ScCu9Ga2 (R-3m, no. 166); r2SCAN; unscreened Drude ħω_p: 5.09 eV; lowest of the three principal unscreened plasma energies: 4.87 eV; lowest plasmon excitation energy: 13.46 eV; quasi-static Q_LSPR (−ε1/ε2) at 633 nm: 0.70; solar-weighted absorptance of an optically thick sample: 27 %; luminous transmittance of a 10 nm thick film: 25 %
La2MgIr3Sn4 (P-4m2, no. 115); r2SCAN; unscreened Drude ħω_p: 3.73 eV; lowest of the three principal unscreened plasma energies: 1.96 eV; lowest plasmon excitation energy: 14.11 eV; solar-weighted absorptance of an optically thick sample: 45 %; luminous transmittance of a 10 nm thick film: 36 %; hyperbolic window width: 0.00 eV
Mg2Al3Ge (R-3m, no. 166); r2SCAN; unscreened Drude ħω_p: 7.71 eV; lowest of the three principal unscreened plasma energies: 7.37 eV; lowest plasmon excitation energy: 14.64 eV; quasi-static Q_LSPR (−ε1/ε2) at 633 nm: 0.94; solar-weighted absorptance of an optically thick sample: 19 %; luminous transmittance of a 10 nm thick film: 10 %
DyMoC2 (Pnma, no. 62); r2SCAN; unscreened Drude ħω_p: 3.26 eV; lowest of the three principal unscreened plasma energies: 2.74 eV; lowest plasmon excitation energy: 17.05 eV; solar-weighted absorptance of an optically thick sample: 49 %; luminous transmittance of a 10 nm thick film: 26 %; hyperbolic window width: 0.00 eV